Q: What does r2SCAN+rVV10//rev-vdW-DF2 give for the decomposition of surface-bound CH3CH2OH to surface-bound CH3CHOH and H on Ru(0001) with 9.8 coadsorbed CO per nm² (periodic surface cell of 1.02 square nanometres) (remark: the same calculation in rev-vdW-DF2 missed its lab check on clean surfaces' barriers; the barrier may be too high, as the path starts above the reactants' lowest state; any barrier to entering the layer is left out)?
A: The E_TS relative to the gas-phase reactant is 0.06 eV.

Q: What does r2SCAN+rVV10//rev-vdW-DF2 give for H2O2* → 2 OH* at an Rh(111) surface covered beforehand by 1.9 (EtCp) per square nanometre (periodic surface cell of 1.57 square nanometres) (remark: the same calculation in rev-vdW-DF2 missed its lab check on clean surfaces' barriers; any barrier to entering the layer is left out; the slab's lower magnetic state isn't used; the top lies below the separated reactants or products)?
A: The E_TS relative to the gas-phase reactant is -0.78 eV.

Q: What does RPBE//rev-vdW-DF2 give for the reaction Ir(MeCp)(cod)* → Ir(cyclo[CCH2CH2CHCHCH2CH2CH])(MeCp)* + H* on Ir(111) precovered with 5.6 CO per nm² (1.61 nm² cell, cod: 1,5-cyclooctadiene) (remark: any barrier to entering the layer is left out)?
A: The E_TS relative to the gas-phase reactant is 2.42 eV.

Task: estimate the RPBE//rev-vdW-DF2 result for the reaction NiCp(NO)* → Ni(NO)* + (Cp)* on Al/Ni-terminated NiAl(110) precovered with 4.3 C2H5 per nm² (periodic surface cell of 0.94 square nanometres) (remark: the layer rearranges into a higher form than its reference, and a lower one may exist; a lower path may have been missed; only an estimate, as no saddle converged).
Answer: E_TS relative to the gas-phase reactant 3.07 eV

Task: estimate the optB88-vdW//rev-vdW-DF2 result for the decomposition of (CH3)3CNH2* to (CH3)3CNH* + H* on the (110) surface of molybdenum precovered with ethylbenzene at 1.7 molecules per square nanometer (1.75 nm² cell, PhEt: ethylbenzene) (remark: the same calculation in rev-vdW-DF2 missed its lab check on clean surfaces' barriers; the barrier may be too high, as the path starts above the reactants' lowest state; the layer rearranges into a higher form than its reference, and a lower one may exist; the search may have missed a lower arrangement of the layer; any barrier to entering the layer is left out).
Answer: E_TS relative to the gas-phase reactant -0.26 eV

Q: What does r2SCAN+rVV10//rev-vdW-DF2 give for the reaction Pt(CH3)3(Cp)* → Pt(CH3)2(Cp)* + CH3* on Si-terminated PtSi(011) (axes b < a < c) precovered with 2.5 H per nm² (periodic surface cell of 1.58 square nanometres) (remark: the same calculation in rev-vdW-DF2 missed its lab check on clean surfaces' barriers; any barrier to entering the layer is left out; only an estimate, as no saddle converged)?
A: The E_TS relative to the gas-phase reactant is -0.46 eV.

Task: estimate the RPBE//rev-vdW-DF2 result for the reaction Si2Cl6* → 2 SiCl3* on Si-terminated CoSi2(111) precovered with 3.4 (Cp) per nm² (1.49 nm² cell) (remark: the layer rearranges into a higher form than its reference, and a lower one may exist; the search may have missed a lower arrangement of the layer; the barrier may be too low, as DFT didn't follow the whole path; DFT didn't follow the whole path).
Answer: E_TS relative to the gas-phase reactant 5.42 eV

Task: estimate the r2SCAN+rVV10//rev-vdW-DF2 result for the reaction HI* → H* + I* on Ni-terminated δ-Ni2Si(100) (axes b < a < c) precovered with 6.7 I per nm² (periodic surface cell of 1.05 square nanometres) (remark: the same calculation in rev-vdW-DF2 missed its lab check on clean surfaces' barriers; the barrier may be too high, as the path starts above the reactants' lowest state; any barrier to entering the layer is left out; the saddle is mainly another motion than the bond's breaking).
Answer: E_TS relative to the gas-phase reactant -0.34 eV

Q: What does RPBE//rev-vdW-DF2 give for TiCl4* → TiCl3* + Cl* on Al-terminated Al3Ti(110) with 17.1 Al/nm² preadsorbed (periodic surface cell of 1.4 square nanometres) (remark: DFT didn't follow the whole path)?
A: The E_TS relative to the gas-phase reactant is 0.37 eV and the TS energy shift, covered minus clean surface, gas-referenced is 1.03 eV.

Q: What does r2SCAN+rVV10//rev-vdW-DF2 give for the reaction Ni(CH2CHCH2)2* → Ni(CH2CHCH2)(CH2CHCH)* + H* on Ni/Si-terminated NiSi(111) precovered with 7.8 Ni per nm² (1.16 nm² cell) (remark: the same calculation in rev-vdW-DF2 missed its lab check on clean surfaces' barriers; the barrier may be far too high, as the path may not begin at the reactant's lowest pose; a lower path, on which other bonds change too, may exist)?
A: The E_TS relative to the gas-phase reactant is -3.37 eV.

Task: estimate the r2SCAN+rVV10//rev-vdW-DF2 result for dissociation of adsorbed Si3H8 into adsorbed SiH3SiH2 and SiH3 on the Si-terminated (111) surface of C54 TiSi2 carrying 15.4 F atoms per nm² (periodic surface cell of 1.36 square nanometres) (remark: the same calculation in rev-vdW-DF2 missed its lab check on clean surfaces' barriers; the layer has a lower arrangement that the search missed; the surface itself rearranges; counts from the reactant's rearranged layer; the top may be too high, as its layer is in a higher form than the reactant's; may include a further rebuilding of the surface; only an estimate, as no saddle converged).
Answer: E_TS relative to the gas-phase reactant 2.40 eV

Q: What does RPBE//rev-vdW-DF2 give for the elementary step SiH3Cl* → SiH2Cl* + H* on NbSi2(10-12) (Si termination) with CH3 pre-adsorbed at 7.8 per nm² (periodic surface cell of 1.53 square nanometres) (remark: the surface itself rearranges; the layer rearranges into a higher form than its reference, and a lower one may exist; may include a further rebuilding of the surface; any barrier to entering the layer is left out)?
A: The E_TS relative to the gas-phase reactant is 0.70 eV.

Task: estimate the RPBE//rev-vdW-DF2 result for the reaction Si2Cl6* → 2 SiCl3* on Si-terminated IrSi(011) (axes b < a < c) precovered with 3.8 PF3 per nm² (periodic surface cell of 1.57 square nanometres) (remark: only an estimate, as no saddle converged).
Answer: E_TS relative to the gas-phase reactant 5.01 eV

Task: estimate the RPBE//rev-vdW-DF2 result for the reaction Cu(hfac)(cod)* → Cu(CF3C(O)CC(CF3)O)(cod)* + H* on Al-terminated θ-CuAl2(001) precovered with 3.8 CH3 per nm² (1.83 nm² cell, cod: 1,5-cyclooctadiene, hfac: hexafluoroacetylacetonate) (remark: the surface itself rearranges; the search may have missed a lower arrangement of the layer).
Answer: E_TS relative to the gas-phase reactant 2.03 eV

Q: What does rev-vdW-DF2 give for the reaction AlH3(N(CH3)3)* → AlH3* + N(CH3)3* on Al/Rh-terminated RhAl(110) precovered with 15.8 Al per nm² (periodic surface cell of 1.01 square nanometres) (remark: this method missed its lab check on clean surfaces' barriers; the barrier may be too high, as the path starts above the reactants' lowest state; the surface itself rearranges)?
A: The E_TS relative to the gas-phase reactant is -0.48 eV and the TS energy shift, covered minus clean surface, gas-referenced is 1.80 eV.

Q: What does RPBE//rev-vdW-DF2 give for the reaction Sc(MeCp)3* → Sc(MeCp)2* + (MeCp)* on Al/Sc-terminated Al3Sc(111) precovered with 15.3 Al per nm² (2.03 nm² cell) (remark: the barrier may be too high, as the path starts above the reactants' lowest state; only an estimate, as no saddle converged)?
A: The E_TS relative to the gas-phase reactant is 1.53 eV.

Task: estimate the r2SCAN+rVV10//rev-vdW-DF2 result for the reaction MoH2Cp2* → MoH2(Cp)* + (Cp)* on Si-terminated tetragonal MoSi2(112) precovered with 6.1 Cl per nm² (periodic surface cell of 1.65 square nanometres) (remark: the same calculation in rev-vdW-DF2 missed its lab check on clean surfaces' barriers; the surface itself rearranges; the layer rearranges into a higher form than its reference, and a lower one may exist; the search may have missed a lower arrangement of the layer; may include a further rebuilding of the surface; DFT didn't follow the whole path).
Answer: E_TS relative to the gas-phase reactant 1.75 eV

Q: What does r2SCAN+rVV10//rev-vdW-DF2 give for the reaction Al(CH3CH(CH2)CH3)3* → Al(CH3CH(CH2)CH3)2* + CH3CH(CH2)CH3* on Al-terminated RuAl(100) precovered with 1.9 tmm per nm² (1.61 nm² cell, tmm: trimethylenemethane) (remark: the same calculation in rev-vdW-DF2 missed its lab check on clean surfaces' barriers; any barrier to entering the layer is left out)?
A: The E_TS relative to the gas-phase reactant is -0.02 eV.